Computed values

* Si(100)-(2×1), with one H on each dimer atom, band of the antisymmetric C-H stretch of CH3 bonded to N (the higher in wavenumber of 2 such; one mode per cell) at the reacting site after the step Si-H* + Hf(NEtMe)4 → Si-Hf(NEtMe)3* + HNEtMe, 1.2 nm² cell: r2SCAN+rVV10 (remark: the product may have lower forms) mean length of the bonds involved in the stretch 1.094 angstrom, axial component of the bond's Cartesian interatomic force constant 29.5 eV/Å²
* tetragonal P42/nmc HfO2 with Be substituting 3.12% of the cation sites and charge-compensating vacancies on 1.56% of the O sites, coherent with the (001) plane of the polar phase at -2% biaxial strain, in its own most stable orientation, one SQS supercell (Hf31BeO63): LDA (remark: the same calculation in r2SCAN+rVV10 missed its lab check; the tetragonal cell is distorted, and is tetragonal only on average) one third of the trace of the static dielectric tensor at fixed strain 31.5, clamped out-of-plane static dielectric constant with the c axis lying in the film plane 38.3, smallest principal value of εr^S (static) 19.1, intermediate principal low-frequency dielectric constant at constant strain, ionic plus electronic 33.9, maximum principal static dielectric constant, strain-clamped 41.5
* fluorinated wurtzite ZnO(10-10), with 11.9 F per nm², reaction Zn(C2H5)2* → Zn vacancy + Zn(C2H5)2(g) at a top Zn atom (originally bonded to 4 F and 1 O), 1.34 nm² cell: rev-vdW-DF2//r2SCAN+rVV10 (remark: not checked against measurements; a state may be metastable; the surface is metastable, as it has a lower form) desorption energy of the volatile etch product 1.10 eV
* net ALD reaction MoCl5 (g) + 5/6 B2H6 (g) → Mo (s) + 5/3 BCl3 (g) + 5/2 H2 (g): r2SCAN+rVV10//rev-vdW-DF2 (remark: this method missed its lab check, putting depositions too far uphill) ΔE_elec of reaction -1.45 eV, Gibbs reaction energy at 200 °C, all gases at 1 bar each -2.98 eV, Gibbs reaction energy at 300 °C, all gases at 1 bar each -3.24 eV, Gibbs reaction energy at 400 °C, all gases at 1 bar each -3.49 eV
* bare (0001) surface of α-Al2O3, C atom (bonded to 3 C and Pt) of intact adsorbed Pt(MeCp)Me3, coverage = 0.73/nm2: PBEsol ΔSCF on r2SCAN+rVV10 geometries (remark: its lab check passed, but had no case like this) binding energy Eb of the carbon 1s level with respect to the vacuum level of the surface without adsorbates (calibrated to one measured line) 290.70 eV
* clean Si0.5Ge0.5(001)-(2×1), reaction SiH3CH3(g) → SiH2CH3* + H* (dissociative adsorption) at the two atoms of one dimer (bare Si and bare Si), cell cross-section 2.46 nm² parallel to the surface: RPBE//r2SCAN+rVV10 (remark: not checked against measurements; one random arrangement of the alloy) adsorption energy of the reactant before it reacts (negative values mean binding) 0.03 eV, reaction energy ΔE, separated reactants → product -1.55 eV
* copper (Fm-3m, #225), interstitial-interstitial H–O complex, supercell of 108 sites, d(H–O) = 5.08 Å, no host neighbors in common, CN(H–Cu) = 6, CN(O–Cu) = 6: r²SCAN (remark: not checked against measurements) binding energy Eb (positive values indicate an attractive interaction) -0.006 eV
* tetragonal (P42/nmc) HfO2 with Mg on 3.12% of the cation sites and compensating vacancies on 1.56% of the O sites, clamped to the polar phase's (111) plane at -2% biaxial strain, in its own lowest orientation, one quasi-random Hf31MgO63 cell: LDA (remark: not checked against measurements; the tetragonal cell is distorted, and is tetragonal only on average) shortest cell edge in the pseudocubic setting 5.021 angstrom, intermediate pseudocubic lattice parameter 5.025 angstrom, longest pseudocubic lattice parameter 5.045 angstrom